Relaxed structures from a DFT study of HF adsorbed on Ru(0001) precovered with 13.8 O per nm²

They can include metastable forms and reference structures, such as a clean host or a free molecule. Learned potentials proposed many of the starting structures, and made any amorphous part.

A slab (FHO14Ru64), relaxed in rev-vdW-DF2 with the first 32 atoms held:
80
Lattice="10.8425 0 0 -5.4212 9.3898 0 0 0 22.5" pbc="T T F"
Ru 0 1.565 6
Ru 2.711 1.565 6
Ru 5.421 1.565 6
Ru 8.132 1.565 6
Ru -1.355 3.912 6
Ru 1.355 3.912 6
Ru 4.066 3.912 6
Ru 6.777 3.912 6
Ru -2.711 6.26 6
Ru 0 6.26 6
Ru 2.711 6.26 6
Ru 5.421 6.26 6
Ru -4.066 8.607 6
Ru -1.355 8.607 6
Ru 1.355 8.607 6
Ru 4.066 8.607 6
Ru 1.355 0.783 8.138
Ru 4.066 0.783 8.138
Ru 6.777 0.783 8.138
Ru 9.487 0.783 8.138
Ru 0 3.13 8.138
Ru 2.711 3.13 8.138
Ru 5.421 3.13 8.138
Ru 8.132 3.13 8.138
Ru -1.355 5.477 8.138
Ru 1.355 5.477 8.138
Ru 4.066 5.477 8.138
Ru 6.777 5.477 8.138
Ru -2.711 7.825 8.138
Ru 0 7.825 8.138
Ru 2.711 7.825 8.138
Ru 5.421 7.825 8.138
Ru -0.003 1.564 10.269
Ru 2.725 1.583 10.255
Ru 5.421 1.554 10.277
Ru 8.106 1.58 10.255
Ru -1.385 3.911 10.259
Ru 1.375 3.911 10.258
Ru 4.045 3.925 10.276
Ru 6.786 3.918 10.277
Ru -2.725 6.249 10.256
Ru 2.723 6.243 10.259
Ru 5.412 6.238 10.254
Ru -0.006 6.263 10.281
Ru -4.075 8.612 10.267
Ru -1.353 8.625 10.256
Ru 1.341 8.634 10.259
Ru 4.064 8.611 10.27
Ru 1.253 0.724 12.421
Ru 9.581 0.73 12.425
Ru -0.001 3.128 12.397
Ru -2.713 7.827 12.395
Ru 2.712 7.827 12.395
Ru 5.42 7.943 12.42
Ru 4.029 0.765 12.476
Ru 6.807 0.77 12.48
Ru 2.679 3.109 12.479
Ru 5.415 3.133 12.479
Ru 8.159 3.11 12.48
Ru -1.369 5.472 12.487
Ru 1.365 5.47 12.483
Ru 4.07 5.514 12.48
Ru 6.773 5.518 12.476
Ru -0.003 7.838 12.485
O 2.596 1.5 13.651
O 8.239 1.503 13.657
O 5.418 1.554 13.672
O -1.316 3.854 13.68
O 1.312 3.853 13.681
O 4.052 3.921 13.678
O 6.784 3.922 13.673
O -2.742 6.325 13.68
O 0 6.259 13.672
O 2.743 6.326 13.695
O 5.421 6.392 13.652
O -1.428 8.602 13.68
O 1.428 8.602 13.677
O 10.84 0.001 13.825
H 2.528 6.323 15.52
F 2.301 6.325 16.433

A slab (FHO14Ru64), relaxed in rev-vdW-DF2 with the first 32 atoms held:
80
Lattice="10.8425 0 0 -5.4212 9.3898 0 0 0 22.5" pbc="T T F"
Ru 0 1.565 6
Ru 2.711 1.565 6
Ru 5.421 1.565 6
Ru 8.132 1.565 6
Ru -1.355 3.912 6
Ru 1.355 3.912 6
Ru 4.066 3.912 6
Ru 6.777 3.912 6
Ru -2.711 6.26 6
Ru 0 6.26 6
Ru 2.711 6.26 6
Ru 5.421 6.26 6
Ru -4.066 8.607 6
Ru -1.355 8.607 6
Ru 1.355 8.607 6
Ru 4.066 8.607 6
Ru 1.355 0.783 8.138
Ru 4.066 0.783 8.138
Ru 6.777 0.783 8.138
Ru 9.487 0.783 8.138
Ru 0 3.13 8.138
Ru 2.711 3.13 8.138
Ru 5.421 3.13 8.138
Ru 8.132 3.13 8.138
Ru -1.355 5.477 8.138
Ru 1.355 5.477 8.138
Ru 4.066 5.477 8.138
Ru 6.777 5.477 8.138
Ru -2.711 7.825 8.138
Ru 0 7.825 8.138
Ru 2.711 7.825 8.138
Ru 5.421 7.825 8.138
Ru 0.003 1.583 10.256
Ru 2.697 1.591 10.259
Ru 5.42 1.567 10.268
Ru 8.123 1.569 10.266
Ru -1.341 3.93 10.257
Ru 1.355 3.902 10.277
Ru 4.041 3.927 10.257
Ru 6.773 3.913 10.268
Ru -2.692 6.258 10.259
Ru -0.021 6.272 10.277
Ru 2.72 6.265 10.277
Ru 5.394 6.258 10.26
Ru -4.07 8.61 10.282
Ru -1.344 8.591 10.258
Ru 1.347 8.586 10.258
Ru 4.051 8.596 10.256
Ru 4.066 0.785 12.396
Ru 9.484 0.785 12.394
Ru 6.776 0.897 12.418
Ru 5.512 3.078 12.418
Ru 8.031 3.073 12.414
Ru 6.775 5.477 12.401
Ru 1.353 0.796 12.487
Ru -0.036 3.113 12.475
Ru 2.739 3.117 12.479
Ru -1.388 5.459 12.48
Ru 1.349 5.481 12.48
Ru 4.092 5.459 12.481
Ru -2.7 7.82 12.484
Ru 5.408 7.822 12.486
Ru 0 7.861 12.479
Ru 2.708 7.863 12.476
O -1.472 3.845 13.647
O 1.354 8.739 13.649
O -0.074 1.561 13.681
O 2.781 1.561 13.681
O 4.174 3.849 13.653
O 1.35 3.901 13.674
O -2.752 6.205 13.68
O 5.458 6.207 13.678
O -0.015 6.269 13.679
O 2.718 6.27 13.675
O -4.066 8.608 13.674
O -1.325 8.675 13.682
O 4.033 8.674 13.681
O 6.774 2.349 13.833
H 6.776 3.352 15.359
F 6.775 4.185 15.803

A slab (FHO14Ru64), relaxed in rev-vdW-DF2 with the first 32 atoms held:
80
Lattice="10.8425 0 0 -5.4212 9.3898 0 0 0 22.5" pbc="T T F"
Ru 0 1.565 6
Ru 2.711 1.565 6
Ru 5.421 1.565 6
Ru 8.132 1.565 6
Ru -1.355 3.912 6
Ru 1.355 3.912 6
Ru 4.066 3.912 6
Ru 6.777 3.912 6
Ru -2.711 6.26 6
Ru 0 6.26 6
Ru 2.711 6.26 6
Ru 5.421 6.26 6
Ru -4.066 8.607 6
Ru -1.355 8.607 6
Ru 1.355 8.607 6
Ru 4.066 8.607 6
Ru 1.355 0.783 8.138
Ru 4.066 0.783 8.138
Ru 6.777 0.783 8.138
Ru 9.487 0.783 8.138
Ru 0 3.13 8.138
Ru 2.711 3.13 8.138
Ru 5.421 3.13 8.138
Ru 8.132 3.13 8.138
Ru -1.355 5.477 8.138
Ru 1.355 5.477 8.138
Ru 4.066 5.477 8.138
Ru 6.777 5.477 8.138
Ru -2.711 7.825 8.138
Ru 0 7.825 8.138
Ru 2.711 7.825 8.138
Ru 5.421 7.825 8.138
Ru 0.004 6.263 10.238
Ru -1.356 8.618 10.242
Ru -0.009 1.57 10.27
Ru 2.709 1.566 10.278
Ru 5.407 1.568 10.258
Ru 8.135 1.572 10.257
Ru -1.361 3.906 10.251
Ru 1.348 3.917 10.277
Ru 4.062 3.915 10.274
Ru 6.774 3.907 10.258
Ru -2.721 6.265 10.3
Ru 2.703 6.257 10.254
Ru 5.412 6.269 10.261
Ru -4.08 8.611 10.253
Ru 1.343 8.611 10.301
Ru 4.068 8.615 10.255
Ru 6.769 0.745 12.416
Ru -1.393 5.493 12.399
Ru 6.812 5.503 12.418
Ru -2.715 7.785 12.413
Ru 0.001 7.831 12.395
Ru 2.674 7.843 12.415
Ru 1.352 0.776 12.493
Ru 4.09 0.763 12.473
Ru 9.457 0.769 12.467
Ru -0.013 3.14 12.499
Ru 2.71 3.134 12.489
Ru 5.421 3.124 12.501
Ru 8.133 3.163 12.473
Ru 1.351 5.514 12.468
Ru 4.062 5.483 12.5
Ru 5.441 7.815 12.473
O -0.051 6.308 13.646
O 5.466 1.494 13.694
O 8.084 1.532 13.664
O -0.029 1.551 13.691
O 2.726 1.551 13.681
O 1.349 3.941 13.681
O 4.061 3.911 13.706
O -1.386 3.986 13.709
O 6.801 3.972 13.675
O 2.671 6.339 13.69
O 5.485 6.257 13.676
O -1.338 8.543 13.656
O -4.023 8.555 13.685
O 4.01 8.591 13.665
H -2.026 5.042 15.414
F -2.491 5.836 15.597
